Calculated properties

According to DFT-HSE06, an O vacancy with 2 La in place of Hf and Zr beside it near the interface of orthorhombic Hf0.5Zr0.5O2(100) on amorphous SiO2 (0.3 Å into the orthorhombic Hf0.5Zr0.5O2 from interface 1) (remark: one site in one model; a hybrid's energy for a metal is a doubtful reference; not checked against measurements) has a passivation reaction energy (negative if exothermic) exchanging atoms with double hcp La, hcp Hf and hcp Zr (Fermi level at mid-gap of orthorhombic Hf0.5Zr0.5O2) of 1.36 eV.